Computed values

KBiHf2O6 (Amm2), started as Cm / PBEsol / ΔE relative to Amm2: 0.00 meV/atom
HfVSe4 (#7) / LDA / magnetic moment: 0.17 μB/atom